DFT results

(001)-oriented orthorhombic SrHN surface (Cmcm, #63), 16.3 Å film
functional: HISS
electron affinity (EA): 0.95 eV

(0001)-oriented trigonal Rh2Pd surface (P-3m1, #164), 13.2 Å film
functional: HSE06
computed E_g: 0.00 eV

PtPd9Zn2 (P4/mmm), Ni substituting for Pd (site 1 of 4), 1 in 36
functional: MACE-MPA-0 (machine-learned potential)
substitutional energy: 0.16 eV

tetragonal TaRuCo2 (I4/mmm, #139)
functional: PBEsol
DOS near E_F (about ±0.2 eV): 0.815 states/eV per atom
Fermi velocity averaged over the Fermi surface: 3.049 10⁵ m/s
VRH shear modulus G: 145.1 GPa
Hill-averaged Young's modulus: 371.4 GPa
elastic stiffness c11: 404.5 GPa
elastic stiffness c12: 257.4 GPa

CaPd6Cu6 (C2/m), neutral Pd vacancy (site 2 of 3), 26-atom cell
functional: r²SCAN
DOS near E_F (about ±0.4 eV): 0.329 states/eV per atom

MgAg2GeTe4 (I-42m), (100) surface, 6.3 Å film
functional: r²SCAN
IP: 5.63 eV

monoclinic Hf5Ga2C3 (C2/m, #12)
functional: TM
DOS near E_F (about ±0.4 eV): 0.270 states/eV per atom

(100)-oriented orthorhombic TiCo5 surface (Cmmm, #65), 3.5 Å film
functional: BEEF-vdW
remark: doubtful
magnetic moment: 1.11 μB/atom